DFT results

formula, symmetry, case, functional, remark, result
Sc5Sb3S, P63/mcm, "indium incorporated on the scandium sublattice (8-fold site), with 5% indium", MS0, -, density of states within about 0.4 eV of the Fermi energy 0.647 states/eV per atom
Ta2WN3, P3, "Ti substituting for W, 1 in 6", optB88-vdW, doubtful: it includes the strain energy of another functional's geometry, substitution energy -4.4 eV
ZrVO4, P2/c, "neutral Zr vacancy, 24-atom cell", HSE, -, calculated width of the largest electronic gap close to EF 3.524 eV; calculated E_LUMO − E_HOMO 3.524 eV; total magnetization of the cell 0.000 μB; maximum site-projected spin moment 0.000 μB
Co5NiSe8, I-4m2, "neutral native nickel interstitial, 28-atom supercell, elemental reference states", GGA-PBEsol, -, ΔEf 0.6 eV
ScRuPtSn, I-4m2, "(100)-oriented surface, t_film = 10.7 Å", GGA-PBEsol, -, surface formation energy 1.8 J/m²
alpha-Zn3P2, P42/nmc, "Au substituting for Zn (site 2 of 3), 1 in 24", r²SCAN, -, unit-cell parameter a 8.023 angstrom; lattice parameter c 11.40 angstrom; atomic volume change ΔΩ/Ω0 0.391 %
ScOF, P41212, "Se substituting for O, 1 in 16", r²SCAN, -, substitution energy 5.1 eV
La2ZnPtO6, P21/c, -, r²SCAN, -, ΔHf -2.5 eV per atom
Nb2TiC3, C2/m, -, r²SCAN, -, ΔHf -0.8 eV per atom
IrRh2Pt, R-3m, "(11-20) surface, 6.8 Å film", SevenNet-0 (machine-learned potential), -, surface formation energy 2.2 J/m²
Ta2MoWSe8, Pm, -, r2SCAN+D3(BJ), -, volumetric mass density 8.303 g/cm³; average nearest-neighbor distance ⟨dNN⟩ 2.558 angstrom; unit-cell parameter a 5.856 angstrom; unit cell dimension b 3.383 angstrom; lattice parameter c 13.00 angstrom; conventional unit cell angle β 98.60 deg
In3Au6BiSb2, Cm, -, r²SCAN, -, calculated band gap 0.0 eV